* V_O filled by one H in amorphous In-Ga-O, In:Ga = 1:2, 24 sampled sites that can trap electrons, Fermi level at the conduction band minimum: r2SCAN (remark: a learned potential made the glass; not checked against measurements) share of sites whose stable charge is +1 100 %